## BaPt$_{2}$ZnGa (I-4m2)
DFT-r2SCAN results
hyperbolic window width: 0.00 eV
avg. Im ε$_{inter}$ for λ from 800 to 2500 nm: 27